compound	system	functional	remark	maximum decelerating force on the outgoing fragment [eV/Å]	Δz at F_max for the departing fragment [Å]
O-modified Ge(100) (0.8 O atoms/nm² added to the clean p(2×2) buckled-dimer surface)	recoil ejection of Ge from the surface, kick along the outward normal to the Ge atom, which has 2 Ge-Ge and 1 Ge-O bonds to the surface and lies 0.07 Å below the highest atom, 1.28 nm² cell at 0 K, one trajectory after a recoil of 6.258 eV, the departing fragment being the kicked atoms with any ligands that hung on them, less any that have broken away	r2SCAN molecular dynamics	-	4.42	4.13
fluorinated monoclinic HfO₂(001) surface with 7.6 bridging fluorine atoms per square nanometre	recoil ejection of HfF from the surface, kick along the outward normal to the group HfF as a whole with ligands that it shared with its neighbours, which has 4 Hf-O, 1 Hf-F and 1 F-Hf bonds to the surface and whose Hf lies 1.13 Å below the highest atom, 1.06 nm² cell at 0 K, one trajectory after a recoil of 14.26 eV, the departing fragment being the kicked atoms with any ligands that hung on them, less any that have broken away	r2SCAN molecular dynamics	may be off, as the trajectory didn't conserve energy well	6.47	2.15